We ran PBEsol on HSE06 geometries on a germanium substitutional on aluminum adjacent to a nitrogen vacancy in w-aluminium nitride (charge -1, spin 1/2, about Cs symmetry, nucleus: Al with 3 N at 1.94 to 1.98 Å, with the most spin) (remark: this charge is never the stable one; the isotropic part lacks core polarization) and found that its isotropic component of the aluminum-27 hyperfine interaction is 23.2 MHz and its ²⁷Al anisotropic hyperfine constant b (A∥ = a + 2b) is 8.55 MHz.
When Pd on Al's site in alpha-Al2O3 (R-3c) (charge -1, spin 1, about C3 symmetry, nucleus: Al with 6 O at 1.79 to 2.01 Å, 3.22 Å from the atom with the most spin, mean of 3 alike) is calculated with DD-PBE0 on HSE06 geometries (remark: the isotropic part lacks core polarization), the isotropic component of the aluminum-27 hyperfine interaction is -1.65 MHz and the ²⁷Al anisotropic hyperfine constant b (A∥ = a + 2b) is 0.46 MHz.